Computed values

[r²SCAN+D3(BJ)] Sn2SSe3 [Pc], sheet, 2 layers: calculated lowest direct bandgap = 1.221 eV